Crystal, Space group, Case, Theory, Remark, Result
Ga2Zn2Sc, "I4/mmm, #139", -, r2SCAN+rVV10, -, mean density of states in a window of roughly ±0.2 eV centred on E_F 0.210 states/eV per atom
(101)-oriented Zn2Y2Ca surface, "P4/mbm, #127", thickness t = 11.8 Å, HSE06, doubtful: it includes the strain energy of another functional's geometry, γ_surf 0.97 J/m2
Mg4Zr5, I4/mmm, "(100) surface, 9.4 Å film", vdW-DF3-opt1, doubtful: it includes the strain energy of another functional's geometry, γ_surf 1.61 J/m2
(11-20)-oriented NiFe4Mn2 surface, "R-3m, #166", thickness t = 6.0 Å, PBEsol, doubtful, mean density of states in a window of roughly ±0.2 eV centred on E_F 1.381 states/eV per atom; degree of spin polarisation around E_F 2.51 %; maximum local spin moment 3.107 Bohr magnetons
SiWO5, "C2/c, #15", -, RS-DDH, -, calculated max. energy gap near E_F 4.433 eV; calculated gap between the highest occupied and lowest unoccupied levels 4.433 eV
Al3Ti, "I4/mmm, #139", "In(Al) (site 3 of 5), dopant: In, 8.33%", r2SCAN, -, length of lattice vector a 3.891 Å; unit-cell edge length c 33.95 Å; mean dopant-site bond length (CN = 12) 2.904 Å; relative change in mean atomic volume 3.005 %
GaAl2Cd3As3Se3, "Cm, #8", -, PET-OMat-S (machine-learned potential), -, "speed of sound (shear waves, polycrystal) 2.298 km/s; θ_D from elastic constants 256.4 K"
In5GaSb6, C2, "(100) surface, 13.7 Å film", HSE06, -, calculated minimum vertical band gap 1.020 eV